Calculated properties

Formula, Symmetry, Method, Result
TcNi2B2, #12, DFT-r2SCAN, volumetric mass density 8.53 g/cm3; formation energy with respect to competing phases 23 meV/atom; cohesive energy 5.91 eV atom⁻¹; DOS at EF 0.46 per eV per atom
Rb3Y2(AsO4)3, #230, DFT-r2SCAN, volumetric mass density 4.57 g/cm3; formation energy with respect to competing phases 70 meV/atom; cohesive energy 4.93 eV atom⁻¹